| Formula | System | Functional | Remark | Result |
|---|---|---|---|---|
| a-Ga-Zn-O (cation ratio Ga:Zn = 1:1) | Ga atom (bonded to 4 O; 3.23 Å from the defect) at an O vacancy holding one H (charge +1; as H on metal; the missing O was bonded to 2 Ga and 1 Zn; nearest metals Ga at 1.6 Å, Ga at 2.0 Å, Zn at 2.5 Å, Zn at 3.1 Å and Zn at 3.3 Å) | HSE06 on r²SCAN geometries | such values missed their lab check; a learned potential made the glass | NQCC C_Q for Ga-71 18.1 MHz |
| amorphous Ga-Zn oxide (Ga:Zn = 2:1) | Ga atom (bonded to 4 O; 3.00 Å from the defect) at an O vacancy holding one H (charge -1; as H on metal; the missing O was bonded to 2 Ga and 2 Zn; nearest metals Ga at 1.8 Å, Zn at 2.1 Å, Zn at 2.1 Å, Ga at 2.4 Å and Ga at 3.3 Å) | r2SCAN | such values missed their lab check; a learned potential made the glass; metals trap two of the electrons; includes a lasting rearrangement of the glass | NQCC C_Q for Ga-71 10.7 MHz; EFG asymmetry parameter η 0.44 |
| a-Ga-Zn-O (cation ratio Ga:Zn = 1:2) | Ga atom (bonded to 4 O; 3.67 Å from the defect) at interstitial H (charge -1; as H on metal; nearest metals Zn at 1.6 Å, Zn at 1.7 Å, Ga at 2.5 Å, Zn at 2.9 Å and Zn at 2.9 Å) | LAK on r²SCAN geometries | such values missed their lab check; a learned potential made the glass; usually not the lowest form at this charge; includes a lasting rearrangement of the glass | NQCC C_Q for Ga-71 -25.1 MHz |
| a-In-Ga-O (cation ratio In:Ga = 1:5) | Ga atom (bonded to 4 O; 3.27 Å from the defect) at interstitial H (charge -1; as H on metal; nearest metals Ga at 1.6 Å, In at 2.3 Å, Ga at 3.0 Å, In at 3.1 Å and Ga at 3.2 Å) | HSE06 on r²SCAN geometries | such values missed their lab check; a learned potential made the glass; usually not the lowest form at this charge; the sign means little, as η is near 1 | NQCC C_Q for Ga-71 13.9 MHz |